Compound, Space group, Case, Theory, Remark, Result
"iridium(111) carrying a quarter monolayer of oxygen in fcc hollows, (2×2)", -, "band of the bend of CH bonded to two C and Pt (mixed with the C-C stretch of CH bonded to two C and Pt; the 4th highest in wavenumber of 6 such; one mode per cell) at the reacting site after the step Pt(MeCp)Me3 → C9H15Pt* + H* (Pt(MeCp)Me3 dissociates at a C-H bond of the ring's methyl), slab model with a cell area of 1.0 nm²", r2SCAN+rVV10, such values missed their lab check in r2SCAN+rVV10; the product may have lower forms, harmonic wavenumber 1036 cm^-1
monoclinic HfO₂, P2₁/c, "Si(Hf)–Zr(Hf), spin-1/2 center with charge -1 and roughly C1 symmetry", HSE, -, net spin magnetization summed over all Hf sites 0.04 electrons; net spin magnetization summed over all O sites 0.35 electrons; net spin magnetization summed over all Si sites 0.61 electrons; net spin magnetization summed over all Zr sites 0.01 electrons
the reaction AlH(CH3)2* → AlH(CH3)* + CH3* on Al/Ir-terminated IrAl(110) precovered with 2.9 CH2CHCH2 per nm², -, 1.02 nm² cell, r2SCAN+rVV10//rev-vdW-DF2, "the same calculation in rev-vdW-DF2 missed its lab check on clean surfaces' barriers; a bond is so stretched that an adsorbate may be little more than its pieces; the barrier may be far too high, as the path may not begin at the reactant's lowest pose", activation barrier for the back reaction starting from separately adsorbed products 1.57 eV
α-cristobalite SiO2(101) with 4.9 single silanols per nm², -, "gain peak (mostly the C-C stretch of CH bonded to two C and Hf; the higher in wavenumber of 2 such) in the infrared difference spectrum (after less before, reacting groups only, field normal to the surface, 20 cm-1 line width) of the step O-H* + HfCp2Cl2 → O-Hf(C5H5)2Cl* + HCl, 1.6 nm² cell", r2SCAN+rVV10, not checked against measurements; the product may have lower forms, "IR intensity increase ΔI per cell, as one line of the same peak height 1.2 km/mol"
GaN, -, "Mn(Ga)–Fᵢ, charge-state-specific ground-state geometry", HSE, not checked against measurements, "(0/-1) charge transition level above the VBM at -1.5% hydrostatic volume change 1.142 eV; (0/-1) charge transition level above the VBM at +1.5% hydrostatic volume change 1.060 eV; CTL (0/-1) referenced to the valence band edge, -2% in-plane biaxial strain on (001) 1.190 eV; CTL (0/-1) referenced to the valence band edge, +2% in-plane biaxial strain on (001) 0.878 eV; (0/-1) charge transition level above the VBM at -1% strain under uniaxial stress along [100], most favorable defect orientation 1.089 eV; (0/-1) charge transition level above the VBM at +1% strain under uniaxial stress along [100], most favorable defect orientation 1.041 eV"
B3-type AlN with cation-site occupancies of 4.17% B and 4.17% Y, -, "fully relaxed, single Al₄₄B₂Y₂N₄₈ SQS", GGA-PBEsol, not checked against measurements, energy relative to the wurtzite phase 51.6 meV per formula unit
"Ca,Mo-codoped polar orthorhombic HfO₂ (Pca2₁) with 3.12% Ca and 3.12% Mo on the cation sites", -, "unstressed, one Hf₃₀CaMoO₆₄ SQS, uniform polarization inversion, polar → tetragonal → reversed polar", r2SCAN+rVV10, -, volume per cation site (TS) 33.46 Å³; theoretical band gap (at the transition state) 2.4 eV
interstitial carbon near the interface between amorphous Al₂O₃ and the underlying amorphous InGaZn₄O₇, -, "3.5 Å into the amorphous InGaZn4O7 from interface 2, bonded to 3 O at charge +4, bonded to 1 In + 2 O at charge +2", HSE, one site in one model; includes a wider rearrangement of the stack; not converged with the cell's size; this method missed its lab check, effective correlation energy U_eff at charge state +3 -2.45 eV
O-vacancy defect near the interface between Al₂O₃ and Al₀.₂₅Ga₀.₇₅N(0001), -, "1.1 Å into the amorphous Al2O3 from interface 1, the Ga face, (0001), of Al0.25Ga0.75N against Al2O3, total charge +2, reaction: H in the O vacancy + H on a nearby anion → the vacancy + H2", HISS + transition-state theory with a kT/h prefactor, one path at one site in one model; not checked against measurements, "log10 of the reverse-reaction rate per second with zero-point vibrational energy correction, 125 °C 10.1; log10 of the reverse-reaction rate per second with zero-point vibrational energy correction, 400 °C 11.5"
bilayer of PtSSe (Se-Pt-S from the bottom) on H-MoTe2 sliding from AbA BcA to AbA CaB stacking, -, "site order bottom to top, uppercase = anion, coherently strained layers", LDA, not checked against measurements, peak interlayer shear stress (out of AbA BcA stacking) 687 MPa
amorphous oxide of Ga and Zn in the atomic ratio 5:1, -, "Zn atom (bonded to 4 O; 3.85 Å from the defect) at interstitial H (charge +1; as a hydroxyl; nearest metals Ga at 2.4 Å, Zn at 2.5 Å, Ga at 3.0 Å, Ga at 3.1 Å and Ga at 3.2 Å)", LAK on r2SCAN geometries, such values missed their lab check; a learned potential made the glass, ⁶⁷Zn NQCC (C_Q) -21.5 MHz
β-Ga₂O₃(010) with no adsorbed species, -, "band of the symmetric C-H stretch of CH3 bonded to N (2 modes per cell) at the reacting site after the step SiMe3(NMe2) → SiMe3* + NMe2*, slab model with a cell area of 1.4 nm²", GGA-PBEsol, the product may have lower forms, mean length of the bonds involved in the stretch 1.106 Å